Compound	System	Theory	Remark	Result
otherwise H-passivated Si(001)-2×1 surface with rebonded SB steps	reaction Si2H6(g) → SiH3* + SiH3* (dissociative adsorption) at two neighbouring rebonded atoms at a step's foot (bare Si and bare Si), 4.73 nm² cell	rev-vdW-DF2//r2SCAN+rVV10	r2SCAN+rVV10 missed its lab check on barriers	activation energy with respect to the adsorbed reactant 0.11 eV; energy of the transition state above the separated reactants -0.33 eV; ΔE‡_rev 2.41 eV; ΔE‡_overall, largest rise from any state to a subsequent one 0.11 eV
clean (-111)-oriented slab of monoclinic HfO2	etch step Cl2(g) → Cl (on 1 Hf and 1 O) + Cl (on 1 Hf) (Cl2 breaking its Cl-Cl bond), 1.31 nm² cell	HSE06-D3(BJ)//r2SCAN+rVV10	not checked against measurements; a higher saddle may lie on the way; the saddle covers only a later part of the step	reaction barrier with respect to the adsorbed reactant 0.13 eV; ΔETS (relative to the separated reactants) -0.53 eV
α-cristobalite SiO2(101) with 4.9 single Si-OH groups per nm²	etch step (*NH)2(*O)SiF + HCl(g) → (*NH)(*O)SiClF···*NH2 (HCl adding across the Si-N back bond; NH in place of two of the site's O neighbours), 1.63 nm² cell	ωB97M-V//r2SCAN+rVV10 with a CCSD(T) cluster correction	r2SCAN+rVV10 missed its lab check on barriers; the saddle covers only part of the step	reaction barrier with respect to the adsorbed reactant 0.61 eV; ΔETS (relative to the separated reactants) 0.35 eV; activation barrier in the reverse direction 0.25 eV
non-crystalline SiOₓ of composition x = 1.75 (Si40O70 cell)	reaction Si-O + NH3 → Si-NH2 + H-O of one molecule with one Si-O bond, at one 1.63 Å bond picked as typical, with the attacked Si bonded to 3 O and 1 Si, and the leaving O to 2 Si at an angle of 147° to the bond	r2SCAN on r2SCAN+rVV10 geometries	barely checked against measurements; the glass is a bond-switching model; other bonds change too; probably about 0.2 eV too low, to judge by coupled cluster on molecules; includes the molecule's move from another atom, where it may react more easily; the attacked bond doesn't fully break	energy barrier relative to the most stable pre-reaction complex at the bond 2.02 eV
native oxide of molybdenum, modeled as amorphous MoO3 with 4.1 OH per nm²	reaction O-H* + HfCp2Me2 → O-Hf(C5H5)Me2* + CpH (HfCp2Me2 = bis(cyclopentadienyl)dimethylhafnium), 1.46 nm² cell	HSE06-D3(BJ)//r2SCAN+rVV10	r2SCAN+rVV10 missed its lab check on barriers; from a constrained structure, not a true saddle; one patch of a glass that a learned potential made	energy barrier with respect to the adsorbed state 1.29 eV; saddle-point energy relative to the isolated reactants 0.34 eV
otherwise clean silicon (001)-(2×1) surface	reaction F* + H* → HF(g) (recombinative desorption) at neighbouring atoms of two dimers in one row (Ge-F and Ge-H), 2.36 nm² cell	HSE06-D3(BJ)//r2SCAN+rVV10	r2SCAN+rVV10 missed its lab check on barriers; a state with two lone dangling bonds may have a lower, spin-polarized form	activation energy 1.63 eV; activation energy of the reverse reaction starting from the adsorbed products 0.61 eV
O-terminated TiN(111) with 1 ML O on the sites of the next N layer and H on 1/3 of the O atoms	reaction O-H* + MoO2Br2 → O-MoOBr2(OH)*, 0.93 nm² cell	rev-vdW-DF2//r2SCAN+rVV10	r2SCAN+rVV10 missed its lab check on barriers; crowded by its periodic images; the adsorbed molecule is an ion	energy barrier with respect to the adsorbed state 0.07 eV
amorphous WO3 with 4.1 OH per nm² (a model of tungsten's native oxide), carrying the product of Mo(CO)6 → Mo(CO)5* + CO	reaction Mo(CO)5* + H2 → Mo(CO)5(H2) (which leaves the surface), 1.46 nm² cell	HSE06-D3(BJ)//r2SCAN+rVV10	not checked against measurements; one patch of a glass that a learned potential made; the precursor's own reaction is doubtful	energy barrier with respect to the adsorbed state 0.53 eV; saddle-point energy relative to the isolated reactants 0.39 eV; ΔEr for forming the adsorbed products from the non-interacting reactants -0.08 eV; E(separated products) − E(separated reactants) 0.64 eV; E_des of the gaseous product 0.72 eV
Cu(111) (clean surface)	reaction MoOCl4 → MoOCl3* + Cl*, 0.88 nm² cell	optB88-vdW//r2SCAN+rVV10	r2SCAN+rVV10 missed its lab check on barriers	energy barrier with respect to the adsorbed state 0.35 eV; saddle-point energy relative to the isolated reactants -1.90 eV
Ge(100)-(2×1):H, one H per surface dimer atom	reaction Ge-H* + InMe3 → Ge-InMe2* + CH4 (ligand exchange on a hydrogen-ended surface), 1.28 nm² cell	ωB97M-V//r2SCAN+rVV10 with a CCSD(T) cluster correction	not checked against measurements	activation energy with respect to the adsorbed reactant 1.11 eV; energy of the transition state above the separated reactants 0.49 eV; activation energy of the reverse reaction starting from the adsorbed products 2.12 eV; ΔE‡_overall, largest rise from any state to a subsequent one, desorption step included 1.11 eV
clean amorphous InGaZnO4 surface	reaction H2O → OH* + H* (dissociative adsorption), 1.16 nm² cell	HSE06-D3(BJ)//r2SCAN+rVV10	r2SCAN+rVV10 missed its lab check on barriers; one patch of a glass that a learned potential made	ΔE‡ relative to the adsorbed reactants 0.07 eV; ΔETS (vs. separated reactants) -1.29 eV; barrier ΔE‡ to the back reaction 0.11 eV
GaN(10-10) with full NH2 coverage of the surface Ga sites and full H coverage of the surface N sites (one per site)	reaction NH2* + H2S → SH* + NH3 (surface group's replacement), 0.99 nm² cell	r2SCAN+rVV10	not checked against measurements; a higher saddle may lie on the way; the saddle covers only a later part of the step	ΔE‡ (from the start of the path) 1.05 eV; energy of the transition state above the separated reactants 0.36 eV; activation energy of the reverse reaction starting from the adsorbed products 1.27 eV
amorphous-phase HfSiO4	reaction Hf-O + H2O → Hf-OH + H-O of one molecule with one Hf-O bond, at one 2.01 Å bond picked for a low transition state, with the attacked Hf bonded to 6 O, and the leaving O to 1 Si and 1 Hf at an angle of 103° to the bond	PBE0-D3(BJ) on r2SCAN+rVV10 geometries	barely checked against measurements; a learned potential made the glass; other bonds change too; probably about 0.2 eV too low, to judge by coupled cluster on molecules; the search is unsure in glasses with a metal; next to no barrier is left with zero-point energy; the attacked bond doesn't fully break	energy barrier relative to the most stable pre-reaction complex at the bond 0.05 eV
β-Si3N4(0001) with 6.0 NH2 and 6.0 NH per nm²	reaction N-Hf(NMe2)3* + NH3 → N-Hf(NH2)(NMe2)2* + HNMe2 (co-reactant's ligand exchange; following N-H* + Hf(NMe2)4 → N-Hf(NMe2)3* + HNMe2; the grafted Hf is bonded to one NH and one NH2 of the surface), 1.50 nm² cell	RPBE//r2SCAN+rVV10	r2SCAN+rVV10 missed its lab check on barriers	activation energy with respect to the adsorbed reactant 0.79 eV; energy of the transition state above the separated reactants 0.49 eV; activation energy of the reverse reaction starting from the adsorbed products 0.35 eV
AlN(0001) with a mixed 3:1 NH2:NH3 termination, one group on every top Al atom	reaction N-H* + Mo(cht)(CO)3 → N-Mo(CO)3(cht·H)* (Mo(cht)(CO)3 = tricarbonyl(cycloheptatriene)molybdenum), 1.00 nm² cell	rev-vdW-DF2//r2SCAN+rVV10	r2SCAN+rVV10 missed its lab check on barriers; the polar slab has an unscreened field	energy barrier with respect to the adsorbed state 2.63 eV; saddle-point energy relative to the isolated reactants 2.02 eV
hydroxylated ZrO2(-111) in the monoclinic phase, with 4.5 bridging OH/nm²	reaction C6H11* + H2O → C6H12O + H* at a full inhibitor layer of 3-hexyne (bound by hexyne + H* → C6H11*; 3.0 per nm²), 1.33 nm² cell	r2SCAN+rVV10	this method missed its lab check on layers' densities and losses; a higher saddle may lie on the way	energy barrier with respect to the adsorbed state 2.74 eV; saddle-point energy relative to the isolated reactants 1.49 eV